Computed values

PBEsol gives an InGa₂Sb₂As(112̄0) slab (space group P3m1) (film 8.6 angstroms in thickness) a surface energy of 0.43 J/m2.
SevenNet-0 (machine-learned potential) gives the (010) surface of TiMo (space group Cmmm) (11.5 Å film) a surface energy of 2.34 J/m2.
PET-OMAD-S+D3(BJ) (machine-learned potential) gives the (100) surface of GaAlN2 (space group Pmn21) (9.5 Å film) a surface energy of 2.54 J/m2.
PET-OMat-S+D3(BJ) (machine-learned potential) predicts that a BaAg₂S₂(112̄0) slab (space group P3̄m1) (film 8.8 angstroms in thickness) has a surface energy of 0.64 J/m2.
PBEsol gives a TiTaC₂(101̄0) slab (space group R3̄m) (film 3.6 angstroms in thickness) a surface energy of 3.26 J/m2.
PET-OMat-S+D3(BJ) (machine-learned potential) predicts that an In₂AlP₂As(100) slab (space group Imm2) (film 4.2 angstroms in thickness) has a surface energy of 0.72 J/m2.
MACE-MPA-0 (machine-learned potential) gives a monoclinic Cr₃Se₄(001) slab (film 11.4 angstroms in thickness) a surface energy of 0.96 J/m2.
PBEsol gives the (100) surface of CuZnAl4 (space group I422) (12.4 Å film) (remark: doubtful: it includes the strain energy of another functional's geometry) a surface energy of 1.21 J/m2.
RPBE predicts that a SnSiO₄(110) slab (space group C222₁) (film 15.3 angstroms in thickness) (remark: doubtful: it includes the strain energy of another functional's geometry) has a surface energy of 0.59 J/m2.
PBE predicts that a GaP(110) slab (film 9.6 angstroms in thickness) has a surface energy of 0.75 J/m2. Experiment gives it a surface energy of 0.94 J/m² ((110) face, fracture energy, fracture experiments).
PET-MAD-S 1.6 (machine-learned potential) gives the (11-20) surface of InGaAsP (space group P3m1) (8.3 Å film) a surface energy of 0.60 J/m2.
PBEsol predicts that an AgCuCl₂(112̄0) slab (space group P3m1) (film 5.9 angstroms in thickness) (remark: doubtful: it includes the strain energy of another functional's geometry) has a surface energy of 0.02 J/m2.
PBE gives a WAlBi(100) slab (space group I4mm) (film 5.3 angstroms in thickness) a surface energy of 1.02 J/m2.
PBE predicts that the (11-20) surface of SrZn2As2 (space group P-3m1) (4.3 Å film) has a surface energy of 0.50 J/m2.
LDA predicts that a chalcopyrite ZnGeAs₂(110) slab (film 4.0 angstroms in thickness) has a surface energy of 0.68 J/m2.
PBE gives a TaNbO₅(010) slab (space group P2₁/m) (film 5.8 angstroms in thickness) a surface energy of 0.61 J/m2.